compound & symmetry & case & method & remark & result \\
\hline
ZrReS$_{4}$ & - & atomically thin sheet, using the MoReS$_{4}$ cell parameters & r²SCAN & - & density of states N(E) averaged over approximately E$_{F}$ ± 0.2 eV 0.337 states/eV per atom \\
V$_{4}$Al & Fmmm, #69 & - & LDA & - & density of states N(E) averaged over approximately E$_{F}$ ± 0.2 eV 1.389 states/eV per atom \\
BeHgCuS$_{3}$ & Imm2, #44 & - & rSCAN & - & density of states N(E) averaged over approximately E$_{F}$ ± 0.2 eV 0.374 states/eV per atom \\
Y3ScGeBiS2 & Pm & - & r²SCAN & - & density of states N(E) averaged over approximately E$_{F}$ ± 0.2 eV 0.273 states/eV per atom \\
Ni$_{2}$AuSn & Ama2, #40 & under 4 GPa & MS0 & - & density of states N(E) averaged over approximately E$_{F}$ ± 0.2 eV 0.622 states/eV per atom \\
Pt5NiGe3 & Amm2 & - & MS-PBEl & - & density of states N(E) averaged over approximately E$_{F}$ ± 0.2 eV 0.279 states/eV per atom \\
Cs$_{2}$MgSnP$_{2}$ & P$\bar{4}$m2, #115 & - & r²SCAN & - & density of states N(E) averaged over approximately E$_{F}$ ± 0.2 eV 0.348 states/eV per atom \\
ordered NiSi$_{0.5}$Ge$_{0.5}$ & Fm$\bar{3}$m, #225 & under 8 GPa & LDA & - & density of states N(E) averaged over approximately E$_{F}$ ± 0.2 eV 0.346 states/eV per atom; ⟨v$_{F}$⟩ 6.778 10⁵ m/s \\
Nb$_{4}$Ta$_{3}$Mo$_{2}$ & P$\bar{3}$m1, #164 & under 8 GPa & PBEsol & doubtful & density of states N(E) averaged over approximately E$_{F}$ ± 0.2 eV 0.934 states/eV per atom \\
CaLa3Se4 & Cmmm & - & PBEsol & - & density of states N(E) averaged over approximately E$_{F}$ ± 0.2 eV 0.500 states/eV per atom; isotropic shear modulus μ (Hill approximation) 35.98 GPa; E$_{VRH}$ 92.19 GPa; Poisson's ratio (Voigt–Reuss–Hill average) 0.281; longitudinal sound velocity v$_{l}$ (polycrystalline) 4.442 km/s; shear sound speed (polycrystalline) 2.451 km/s \\
Hf$_{2}$Co$_{3}$NiSi$_{4}$ & P$\bar{4}$m2, #115 & - & PBEsol+SOC & - & density of states N(E) averaged over approximately E$_{F}$ ± 0.2 eV 0.653 states/eV per atom; max. atomic spin moment m$_{s}$ 0.344 Bohr magnetons; largest orbital moment magnitude on any atom 0.024 Bohr magnetons \\
V$_{5}$Mo$_{4}$ & P$\bar{3}$m1, #164 & using the Nb$_{5}$Mo$_{4}$ cell parameters & r²SCAN & - & density of states N(E) averaged over approximately E$_{F}$ ± 0.2 eV 1.201 states/eV per atom; stiffness matrix element C11 121.7 GPa; stiffness matrix element C12 91.01 GPa; stiffness matrix element C13 93.88 GPa; stiffness matrix element C33 132.3 GPa; stiffness matrix element C44 39.98 GPa \\
W$_{3}$TaB$_{4}$ & Amm2, #38 & +1% isotropic strain within the (100) plane & r²SCAN & - & density of states N(E) averaged over approximately E$_{F}$ ± 0.2 eV 0.317 states/eV per atom; elastic strain energy 3.966 meV per atom; ⟨σ$_{∥}$⟩ (tension positive) 6.121 GPa \\
B2 IrAl & - & - & revTPSS & - & density of states N(E) averaged over approximately E$_{F}$ ± 0.2 eV 0.240 states/eV per atom \\
BaCoZn$_{3}$ & Pm$\bar{3}$m, #221 & - & PBEsol & - & density of states N(E) averaged over approximately E$_{F}$ ± 0.2 eV 0.505 states/eV per atom \\
ScPt$_{2}$Cd & P4/mmm, #123 & using the ScPt$_{2}$Zn cell parameters & LDA & - & density of states N(E) averaged over approximately E$_{F}$ ± 0.2 eV 0.261 states/eV per atom; ⟨v$_{F}$⟩ 7.582 10⁵ m/s \\